DFT results

r²SCAN gives a neutral Y vacancy (site 3 of 3) in Y5S7 (C2/m) (36-atom cell) a mean outward relaxation of the nearest neighbours around the defect of 0.121 Å and a maximum atomic displacement in the host lattice of 0.233 Å.

OFR2 gives Ag_Ti in monoclinic ordered Hf0.6Ti0.4C (C2/m) (site fraction 1/6) (remark: doubtful: it includes the strain energy of another functional's geometry) a substitutional energy of 6.82 eV.

HSE gives the (0 1 0) surface of laurionite-type HIOSr (10.5 Å thick) a surface energy σ of 0.42 J m⁻².

TM predicts that neutral Ni_Co in tetragonal Co2NiTe4 (I41/amd) (simulation box of 28 atoms) has a density of electronic states g(E) within roughly 0.4 eV on either side of the Fermi level of 0.424 states/eV per atom.

rVV10 gives triclinic ordered Hf0.5Zr0.5Se3 (P-1) an E_mix (ref. HfSe3 and ZrSe3, both P21/m) of -0.093 meV per atom.

HSE predicts that rhombohedral IrMg4Rh3 (R-3m) has a computed band gap Eg of 0.00 eV.

r2SCAN+D3(BJ)-ATM predicts that the (1 1 1) surface of cubic selenium (Pm-3m) (16.1 Å thick) has a surface energy σ of 0.56 J m⁻². In the lab, Se (P3121) shows a mean surface energy of 0.291 J/m² (sessile drop).

r²SCAN gives neutral V_Ge (site 5 of 5) in orthorhombic Ge11Sn (C222) (simulation box of 24 atoms) a mean outward relaxation of the nearest neighbours around the defect of -0.206 Å and a maximum atomic displacement in the host lattice of 0.377 Å.